Crystal, System, Functional, Remark, Zirconium-91 principal hyperfine coupling (smallest in magnitude) [MHz], ⁹¹Zr principal hyperfine coupling constant of intermediate magnitude [MHz], Largest-magnitude principal value of the ⁹¹Zr hyperfine tensor [MHz]
baddeleyite (ZrO2), "Zr-site Cr (Cr_Zr), charge 0, spin 1, about C1 symmetry, nucleus: Zr with 7 O at 2.04 to 2.28 Å, 3.1 Å from the atom with the most spin", DFT-HSE06, hardly checked against measurements for such a metal; the isotropic part is numerically unsure by about 3 MHz; the isotropic part lacks core polarization, -8.50, -9.17, -11.4